[LAK with a full core hole on r2SCAN geometries] amorphous In-Ga-Zn oxide (In:Ga:Zn = 3:1:1), O atom (neighbours Zn at 1.99 Å (which has 4 O), In at 2.15 Å (5 O), In at 2.15 Å (5 O), In at 2.17 Å (6 O); 2.56 Å from the defect) at an O vacancy (charge 0; the missing O was bonded to 4 In; nearest metals In at 1.8 Å, In at 2.1 Å, In at 2.4 Å, In at 2.6 Å and In at 3.8 Å) (remark: such values missed their lab check; a learned potential made the glass): shift of the onset of the O K-edge absorption (relative to the same atom without the defect) = -0.61 eV, shift of the centroid of the O K-edge absorption (relative to the same atom without the defect) = -0.17 eV
[LAK with a full core hole on r2SCAN geometries] In-Ga-O in the amorphous phase (In:Ga at. ratio 1:5), O atom (of a hydroxyl; neighbours Ga at 1.87 Å (which has 4 O), In at 2.19 Å (5 O); H at 0.999 Å; 1.0 Å from the defect) at interstitial H (charge +1; as a hydroxyl; nearest metals Ga at 2.4 Å, In at 2.6 Å, Ga at 2.7 Å, Ga at 2.9 Å and Ga at 3.0 Å) (remark: such values missed their lab check; a learned potential made the glass): shift of the onset of the O K-edge absorption (relative to the same atom without the defect) = 1.30 eV, shift of the centroid of the O K-edge absorption (relative to the same atom without the defect) = 0.81 eV
[r2SCAN with half a core hole] Ga-Zn-O in the amorphous phase (Ga:Zn at. ratio 5:1), O atom (neighbours Ga at 1.85 Å (which has 5 O), Ga at 1.90 Å (3 O), Zn at 1.97 Å (5 O); 3.24 Å from the defect) at an O vacancy (charge 0; the missing O was bonded to 3 Ga; nearest metals Ga at 1.5 Å, Ga at 1.7 Å, Ga at 2.9 Å, Ga at 3.0 Å and Zn at 3.5 Å) (remark: such values missed their lab check; a learned potential made the glass): shift of the onset of the O K-edge absorption (relative to the same atom without the defect) = -0.46 eV, shift of the centroid of the O K-edge absorption (relative to the same atom without the defect) = 0.05 eV
[r2SCAN with half a core hole] a-InGaZnO₄ at a low density of 5.53 g/cm³, O atom (neighbours Ga at 1.94 Å (which has 5 O), In at 2.08 Å (4 O), In at 2.19 Å (6 O); 3.5 Å from the defect) at an O vacancy (charge 0; the missing O was bonded to 2 In and 2 Ga; nearest metals Ga at 1.7 Å, In at 1.8 Å, In at 2.4 Å, Ga at 2.5 Å and In at 3.3 Å) (remark: such values missed their lab check; a learned potential made the glass): shift of the onset of the O K-edge absorption (relative to the same atom without the defect) = -0.44 eV, shift of the centroid of the O K-edge absorption (relative to the same atom without the defect) = 0.17 eV
[r2SCAN with half a core hole] In-Ga-O in the amorphous phase (In:Ga at. ratio 1:1), O atom (neighbours Ga at 1.85 Å (which has 4 O), Ga at 1.88 Å (5 O), In at 2.21 Å (5 O); 3.9 Å from the defect) at an O vacancy (charge +2; the missing O was bonded to 2 In and 1 Ga; nearest metals In at 2.1 Å, In at 2.7 Å, Ga at 3.0 Å, Ga at 3.0 Å and Ga at 3.2 Å) (remark: such values missed their lab check; a learned potential made the glass; includes a lasting rearrangement of the glass): shift of the onset of the O K-edge absorption (relative to the same atom without the defect) = 0.22 eV, shift of the centroid of the O K-edge absorption (relative to the same atom without the defect) = 0.40 eV
[LAK with a full core hole on r2SCAN geometries] In-Ga-O in the amorphous phase (In:Ga at. ratio 2:1), O atom (neighbours In at 2.09 Å (which has 6 O), In at 2.19 Å (6 O), In at 2.20 Å (6 O), In at 2.30 Å (5 O); 2.88 Å from the defect) at an O vacancy (charge +2; the missing O was bonded to 4 In; nearest metals In at 1.8 Å, In at 2.3 Å, In at 2.5 Å, In at 2.8 Å and Ga at 3.5 Å) (remark: such values missed their lab check; a learned potential made the glass; includes a lasting rearrangement of the glass): shift of the onset of the O K-edge absorption (relative to the same atom without the defect) = 0.03 eV, shift of the centroid of the O K-edge absorption (relative to the same atom without the defect) = -0.13 eV
[r2SCAN with a full core hole] amorphous oxide with a metal composition of In:Ga:Zn = 1:3:6, O atom (neighbours Ga at 1.90 Å (which has 4 O), Zn at 1.97 Å (4 O), Zn at 2.02 Å (4 O), Zn at 2.09 Å (4 O); 1.88 Å from the defect) at an O vacancy (charge +2; the missing O was bonded to 1 Ga and 2 Zn; nearest metals Zn at 1.8 Å, Ga at 2.4 Å, Zn at 2.5 Å, Zn at 2.7 Å and Ga at 2.8 Å) (remark: such values missed their lab check; a learned potential made the glass; includes a lasting rearrangement of the glass): shift of the onset of the O K-edge absorption (relative to the same atom without the defect) = 0.26 eV, shift of the centroid of the O K-edge absorption (relative to the same atom without the defect) = -0.23 eV
[r2SCAN with a full core hole] amorphous Ga-Zn oxide (Ga:Zn = 1:1), O atom (neighbours Ga at 1.85 Å (which has 4 O), Ga at 1.89 Å (4 O), Ga at 1.98 Å (3 O); 3.07 Å from the defect) at an O vacancy (charge 0; the missing O was bonded to 1 Ga and 3 Zn; nearest metals Zn at 1.6 Å, Ga at 1.6 Å, Zn at 1.8 Å, Ga at 3.0 Å and Zn at 3.0 Å) (remark: such values missed their lab check; a learned potential made the glass): shift of the onset of the O K-edge absorption (relative to the same atom without the defect) = -0.40 eV, shift of the centroid of the O K-edge absorption (relative to the same atom without the defect) = 0.03 eV
[r2SCAN with half a core hole] amorphous oxide with a metal composition of In:Ga:Zn = 1:1:4, O atom (of a hydroxyl; neighbours Zn at 1.99 Å (which has 4 O), Ga at 2.01 Å (4 O), Zn at 2.25 Å (4 O); H at 0.992 Å; 0.99 Å from the defect) at interstitial H (charge +1; as a hydroxyl; nearest metals Zn at 2.4 Å, Ga at 2.4 Å, Zn at 2.6 Å, In at 2.7 Å and Ga at 3.3 Å) (remark: such values missed their lab check; a learned potential made the glass; includes a lasting rearrangement of the glass): shift of the onset of the O K-edge absorption (relative to the same atom without the defect) = 1.98 eV, shift of the centroid of the O K-edge absorption (relative to the same atom without the defect) = 1.08 eV
[r2SCAN with half a core hole] Ga-Zn-O in the amorphous phase (Ga:Zn at. ratio 1:2), O atom (of a hydroxyl; neighbours Zn at 2.03 Å (which has 4 O), Zn at 2.12 Å (4 O), Zn at 2.13 Å (4 O); H at 0.972 Å; 0.97 Å from the defect) at interstitial H (charge +1; as a hydroxyl; nearest metals Zn at 2.5 Å, Zn at 2.5 Å, Zn at 2.5 Å, Zn at 2.9 Å and Ga at 2.9 Å) (remark: such values missed their lab check; a learned potential made the glass): shift of the onset of the O K-edge absorption (relative to the same atom without the defect) = 2.17 eV, shift of the centroid of the O K-edge absorption (relative to the same atom without the defect) = 1.38 eV
[r2SCAN with half a core hole] amorphous oxide with a metal composition of In:Ga:Zn = 1:4:1, O atom (neighbours Ga at 1.85 Å (which has 4 O), Zn at 1.89 Å (4 O), In at 2.05 Å (5 O); 3.82 Å from the defect) at an O vacancy (charge +2; the missing O was bonded to 1 In and 2 Ga; nearest metals Ga at 1.7 Å, Ga at 2.1 Å, In at 2.8 Å, Zn at 3.0 Å and Ga at 3.4 Å) (remark: such values missed their lab check; a learned potential made the glass): shift of the onset of the O K-edge absorption (relative to the same atom without the defect) = -0.86 eV, shift of the centroid of the O K-edge absorption (relative to the same atom without the defect) = 0.09 eV
[r2SCAN with half a core hole] In-Ga-O in the amorphous phase (In:Ga at. ratio 1:2), O atom (neighbours Ga at 1.81 Å (which has 4 O), Ga at 1.89 Å (6 O), In at 2.03 Å (5 O); 2.52 Å from the defect) at an O vacancy (charge 0; the missing O was bonded to 2 In and 2 Ga; nearest metals Ga at 1.8 Å, In at 1.8 Å, Ga at 2.2 Å, In at 2.8 Å and Ga at 3.5 Å) (remark: such values missed their lab check; a learned potential made the glass; includes a lasting rearrangement of the glass): shift of the onset of the O K-edge absorption (relative to the same atom without the defect) = 0.03 eV, shift of the centroid of the O K-edge absorption (relative to the same atom without the defect) = -0.13 eV
[r2SCAN with half a core hole] amorphous In-Ga-Zn oxide (In:Ga:Zn = 3:2:1), O atom (of a hydroxyl; neighbours In at 2.12 Å (which has 6 O), In at 2.26 Å (6 O); H at 0.976 Å; 0.98 Å from the defect) at interstitial H (charge +1; as a hydroxyl; nearest metals Ga at 2.5 Å, In at 2.6 Å, In at 2.7 Å, In at 2.8 Å and In at 2.8 Å) (remark: such values missed their lab check; a learned potential made the glass): shift of the onset of the O K-edge absorption (relative to the same atom without the defect) = 1.02 eV, shift of the centroid of the O K-edge absorption (relative to the same atom without the defect) = 1.10 eV
[r2SCAN with half a core hole] In-Zn-O in the amorphous phase (In:Zn at. ratio 5:1), O atom (neighbours Zn at 1.88 Å (which has 4 O), In at 2.02 Å (5 O), In at 2.08 Å (6 O); 3.49 Å from the defect) at an O vacancy (charge +2; the missing O was bonded to 4 In; nearest metals In at 2.3 Å, In at 2.7 Å, In at 2.7 Å, In at 2.9 Å and In at 3.5 Å) (remark: such values missed their lab check; a learned potential made the glass; includes a lasting rearrangement of the glass): shift of the onset of the O K-edge absorption (relative to the same atom without the defect) = -0.16 eV, shift of the centroid of the O K-edge absorption (relative to the same atom without the defect) = 0.11 eV
[r2SCAN with a full core hole] In-Zn-O in the amorphous phase (In:Zn at. ratio 1:3), O atom (of a hydroxyl; neighbours Zn at 2.04 Å (which has 4 O), Zn at 2.07 Å (4 O), In at 2.31 Å (6 O); H at 1.005 Å; 1.01 Å from the defect) at interstitial H (charge +1; as a hydroxyl; nearest metals Zn at 2.2 Å, Zn at 2.5 Å, In at 2.7 Å, In at 2.8 Å and Zn at 2.8 Å) (remark: such values missed their lab check; a learned potential made the glass): shift of the onset of the O K-edge absorption (relative to the same atom without the defect) = 1.59 eV, shift of the centroid of the O K-edge absorption (relative to the same atom without the defect) = 0.83 eV
[LAK with a full core hole on r2SCAN geometries] amorphous In-Ga-Zn oxide (In:Ga:Zn = 4:1:1), O atom (neighbours In at 2.18 Å (which has 5 O), In at 2.26 Å (5 O), In at 2.31 Å (6 O), In at 2.35 Å (5 O); 2.15 Å from the defect) at an O vacancy (charge +2; the missing O was bonded to 2 In and 1 Zn; nearest metals Zn at 1.9 Å, In at 1.9 Å, In at 2.3 Å, In at 3.1 Å and In at 3.2 Å) (remark: such values missed their lab check; a learned potential made the glass): shift of the onset of the O K-edge absorption (relative to the same atom without the defect) = 0.01 eV, shift of the centroid of the O K-edge absorption (relative to the same atom without the defect) = -0.32 eV